First-principles data

Task: estimate the DFT-PBEsol result for a (110)-oriented film of CrAl (approximately 11 Å thick) (remark: doubtful).
Answer: electronic density of states near the Fermi level (within about 0.2 eV) 0.801 states/eV per atom, spin polarisation in the vicinity of the Fermi level 1.46 % and largest local magnetic moment (spin contribution) 2.203 μ_B

Task: estimate the AM05 result for the (11$\bar{2}$0) surface of Ag$_3$Al (P$\bar{6}$m2, hexagonal) (film thickness 7.2 Å).
Answer: electronic density of states near the Fermi level (within about 0.2 eV) 0.280 states/eV per atom

Task: estimate the HSEsol result for the (001) surface of Ag$_4$Al$_5$ (P$\bar{1}$, triclinic) (film thickness 13.5 Å) (remark: doubtful).
Answer: electronic density of states near the Fermi level (within about 0.2 eV) 0.270 states/eV per atom

Task: estimate the TASK result for the (110) surface of Nb$_3$CN$_2$ (P2$_1$, monoclinic) (film thickness 8.8 Å).
Answer: electronic density of states near the Fermi level (within about 0.2 eV) 0.383 states/eV per atom

Task: estimate the rev-vdW-DF2 result for the (100) surface of CaMgIn (P4/nmm, tetragonal) (film thickness 13.3 Å) (remark: doubtful).
Answer: electronic density of states near the Fermi level (within about 0.2 eV) 0.521 states/eV per atom

Task: estimate the DFT-HSE06 result for the (11$\bar{2}$0) surface of V$_2$PdAgS$_4$ (P$\bar{3}$m1, trigonal) (film thickness 4.7 Å).
Answer: electronic density of states near the Fermi level (within about 0.2 eV) 0.366 states/eV per atom

Q: What does DFT-HSE06 give for the (10$\bar{1}$0) surface of Ti$_3$W$_3$Al$_2$ (R32, rhombohedral) (film thickness 6.1 Å)?
A: The electronic density of states near the Fermi level (within about 0.2 eV) is 0.584 states/eV per atom.

Task: estimate the DFT-PBEsol result for ZrIrAs (Imm2, orthorhombic).
Answer: electronic density of states near the Fermi level (within about 0.2 eV) 0.404 states/eV per atom

Q: What does DFT-HSE06 give for a (111) film of Pt (about 9 Å thick, with Pd for the outermost Pt)?
A: The electronic density of states near the Fermi level (within about 0.2 eV) is 1.369 states/eV per atom.

Task: estimate the r²SCAN+SOC result for the (110) surface of AgInSn$_3$ (C2/m, monoclinic) (film thickness 12.7 Å).
Answer: electronic density of states near the Fermi level (within about 0.2 eV) 0.365 states/eV per atom

Q: What does DFT-PBEsol give for the (0001) surface of Pd$_3$Zn$_2$Al$_2$ (R$\bar{3}$m, rhombohedral) (film thickness 20.4 Å)?
A: The electronic density of states near the Fermi level (within about 0.2 eV) is 0.309 states/eV per atom.

Q: What does DFT-PBEsol give for the (110) surface of Ti$_4$MoCo$_3$ (P4/mmm, tetragonal) (film thickness 6.4 Å)?
A: The electronic density of states near the Fermi level (within about 0.2 eV) is 1.007 states/eV per atom.